DFT results

ordered TiSe0.5STe0.5 (P3m1) by MACE-MPA-0 (machine-learned potential) (remark: doubtful: it includes the strain energy of another functional's geometry) → enthalpy of mixing ΔH_mix from the P3m1 end members Ti2Se3Te and Ti2S3Te -20.26 meV per atom